First-principles data

1. LaZnAl (space group Imma): PET-OMAD-S (machine-learned potential) heat of formation -0.43 eV atom⁻¹
2. YScGe2 (space group Amm2): MS-B86bl heat of formation -0.89 eV atom⁻¹
3. GaAl2BN4 (space group Pm): AFQMC cohesive energy Ec 5.540 eV atom⁻¹
4. GaAl3N2Bi2 (space group Cmm2): DFT (r2SCAN) crystallographic density Dx 6.216 g/cc, mean NN distance 2.192 Å, unit-cell edge length a 6.356 Å, b-axis lattice constant 8.379 Å, length of lattice vector c 5.986 Å, average of the 5 shortest interatomic distances from the Bi site 2.930 Å
5. WFe3 (space group Pm-3m): rev-vdW-DF2 V/N 11.5 A^3/atom
6. K2Tl3InBr6 (space group C2), +1% biaxial strain in the (001) plane: B3PW91 calculated direct band gap 3.752 eV
7. YNi3Cu2 (space group P6/mmm), -0.75% biaxial strain in the (0001) plane: hybrid DFT (HSE06) lowest q = 0 optical phonon frequency ν_opt (minus sign if imaginary) 41.98 cm^-1
8. Mg6LaSc (space group P4/mmm): DFT (LDA) V/N 23.0 A^3/atom
9. K6OTe2 (space group Fm-3m): DFT (PBEsol) lowest q = 0 optical phonon frequency ν_opt (minus sign if imaginary) 36.02 cm^-1, mean electronic dielectric constant ε∞ 4.301, orientationally averaged refractive index in the long-wavelength limit 2.074, birefringence (ne − no) 0.000
10. 2H-SnS2 (space group P-3m1), +0.8% uniaxial strain along [11-20]: vdW-DF2 calculated direct band gap 0.435 eV [experimental value: unstrained SnS2 (CdI2 type (C6), P-3m1): smallest direct gap = 2.88 eV (direct transition, optical absorption)]
11. ZrSn2 (space group Fddd): DFT (PBEsol) heat of formation -0.54 eV atom⁻¹
12. ordered CdS0.4Se0.6 (space group R3m): PET-OMAD-S (machine-learned potential) V/N 26.7 A^3/atom
13. CdNiC2O6 (space group R-3): hybrid DFT (HSE06) (remark: without LO-TO splitting) ω_max(Γ) 1461 cm^-1
14. Nb2VAu9 (space group P-3m1): r2SCAN+D3(BJ)-ATM DOS near EF (about ±0.4 eV) 0.802 states/eV per atom, spin polarisation near the Fermi level 20.05 %, highest spin moment of any atom 2.877 μ_B
15. SnSb2S2Te2 (space group R3m): rVV10 heat of formation -0.28 eV atom⁻¹
16. Ti4IrAg (space group P4/mmm), at 2 GPa: DFT (LDA) DOS near EF (about ±0.2 eV) 0.547 states/eV per atom
17. HfNiTi2Si4 (space group Pm): PET-OMat-S (machine-learned potential) incompressibility 115 GPa
18. ordered Sr0.5Ca0.5O (space group I41/amd), +3% uniaxial strain along [110]: r2SCAN+D3(BJ)-ATM V/N 15.6 A^3/atom
19. Cu2GeCl6 (space group R-3): HSE06+D3 (remark: without LO-TO splitting) ω_max(Γ) 306 cm^-1
20. AgHgBi2As2 (space group Pm): DFT (r2SCAN) V/N 25.9 A^3/atom
21. LaScNi2Al2 (space group P-3m1): HISS+SOC V/N 18.9 A^3/atom
22. In2AlGaB2N6 (space group P1), at 3 GPa: DFT (r2SCAN) (remark: without LO-TO splitting) ω_max(Γ) 1299 cm^-1
23. AuPbBi (space group P3m1): DFT (PBEsol) calculated band gap 0.00 eV
24. cubic Laves phase TaCr2, +2% uniaxial strain along [111]: BEEF-vdW DOS near EF (about ±0.2 eV) 1.040 states/eV per atom, energy relative to the unstrained structure 3.854 meV per atom, applied uniaxial stress (σ > 0 for tension) 4.677 GPa
25. HfFePt2 (space group P4/mmm): hybrid DFT (HSE06) V/N 15.8 A^3/atom
26. Ca3Al2O6 (space group I4/mmm), at 6 GPa: DFT (LDA) calculated band gap 2.52 eV
27. Sr2GeSiN4 (space group I-4): r2SCAN+D3(BJ) harmonic average of the effective mass of holes over crystal directions 1.313 m_0
28. Mg2HgZnS4 (space group R3m): hybrid DFT (HSE06) calculated direct band gap 2.111 eV
29. Ni2AuGa (space group P4/mmm), +2.4% biaxial strain in the (001) plane, other dimensions held: PET-OMat-S (machine-learned potential) energy relative to the unstrained structure 15.32 meV per atom, average in-plane stress (σxx + σyy)/2 (tensile > 0) 7.268 GPa
30. HgMg3Te2Se2 (space group Amm2): DFT (PBEsol) electron effective mass m* 0.10 m_0
31. Ca3GeF2 (space group Cmcm): hybrid DFT (HSE06) (remark: without LO-TO splitting) ω_max(Γ) 441 cm^-1
32. SnGeSiO6 (space group P312): WC electron effective mass m* 0.26 m_0